First-principles data

We ran PBE on WIrO₆ in P4/mmm (-0.5% biaxial strain in the (100) plane) and found that its unit cell dimension c is 3.771 Å, its ρ is 7.227 g/cc, its average distance from each atom to its closest neighbor is 1.890 Å, its minimum distance from Ir to its nearest neighbors is 1.885 Å, its first-shell Ir bond distance (max.) is 1.895 Å and its ε⊥ (normal to the (100) plane) is 0.396 %.
We ran PBEsol on PbSi₇C₄Ge₄ in P3m1 (remark: doubtful) and found that its unit cell dimension c is 26.91 Å.